a-SiO2 (4.1 OH/nm²), tricarbonyl(trimethylenemethane)ruthenium adsorbed on a full inhibitor layer of tris(dimethylamino)(methyl)silane (bound by SiMe(NMe2)3 + H* → SiC5H15N2* + C2H7N; 1.4 per nm²), less one molecule per cell,, 1.45 nm² surface unit cell by transition-state theory on HSE06-D3(BJ)//r2SCAN+rVV10 (remark: not checked against measurements; one patch of a glass that a learned potential made; the slab has a lower form; with estimated vibrations) -> molecular desorption activation energy from the local Arrhenius slope at 250 °C 0.73 eV, log10 of the rate coefficient for molecular desorption in s⁻¹ at 150 °C 8.8, log10 of the rate coefficient for molecular desorption in s⁻¹ at 250 °C 10.5, log10 of the rate coefficient for molecular desorption in s⁻¹ at 350 °C 11.6